{"compound": "GaNb7O12", "space_group": "P1", "method": "r²SCAN", "shear modulus of elasticity [GPa]": 93, "Young's modulus E [GPa]": 245}